Calculated properties

With r2SCAN, we obtain for tantalum (Ta) (space group Im-3m) (under uniaxial tension along [211], all other stress components relaxed) a distance between the Ta-Ta neighbours that the load stretches most (at 10% tensile strain) of 3.094 Å, a distance between the Ta-Ta neighbours that the load stretches most (at 12.5% tensile strain) of 3.159 Å, a distance between the Ta-Ta neighbours that the load stretches most (at 15% tensile strain) of 3.220 Å and a distance between the Ta-Ta neighbours that the load stretches most (at 16.2% tensile strain) of 3.240 Å.
With ωB97M-V//ωB97X-D3(BJ), we obtain for the gas-phase dissociation Ir(CNMe)⁻ → Ir + CNMe⁻ (as loosely held pieces) (CNMe: methyl isocyanide) (remark: not checked against measurements; unsure, as CCSD(T) disagrees; includes a large, rough spin-orbit shift) a dissociation energy at 0 K of 3.28 eV.